Computed values

| formula | symmetry | theory | result |
|---|---|---|---|
| InOs₃Sc₄(100) surface | Cmmm, No. 65 | r2SCAN meta-GGA | vacuum work function 3.14 eV |
| Y3Ge8 | Immm | r2SCAN meta-GGA | mass density 6.16 g/cm3; energy above the convex hull of competing phases 71 meV atom⁻¹; cohesive energy 4.44 eV atom⁻¹; density of states at the Fermi energy 0.29 per eV per atom |
| Ga₂Mg₃BaGe₂O₁₀ClF | P2₁, No. 4 | r2SCAN meta-GGA | shear elastic modulus 39 GPa; Young's modulus 101 GPa |
| Sn₄BiCa₁₂NaTe₁₈ | P4/mmm, No. 123 | HSE06 hybrid DFT | theoretical bandgap energy 0.57 eV |